HSE06 hybrid DFT run on MgCd2Se3 (P-3m1) finished: E_form = -0.9 eV per atom
r2SCAN meta-GGA run on PbGeSi14C4 (P1) finished: E_form = 0.3 eV per atom